| formula | symmetry | theory | total energy relative to the CaF₂-type structure [meV per atom] |
|---|---|---|---|
| calcium difluoride | P4_2/mnm | PET-MAD-S 1.6+D3(BJ) (machine-learned potential) | 98.68 |